Calculated properties

1. Eu₂PdPtGe₆ in Amm2: r²SCAN compression modulus 90 GPa
2. Sr₃Ti₂SnO₉ in P3̄m1: MACE-MPA-0 (machine-learned potential) compression modulus 161 GPa
3. ordered MnS₀.₂₅Te₀.₇₅ in R3m: PET-OMat-S (machine-learned potential) (remark: not the ground state) compression modulus 28 GPa
4. Co₂Al₂Ge in P3̄m1: HSE compression modulus 171 GPa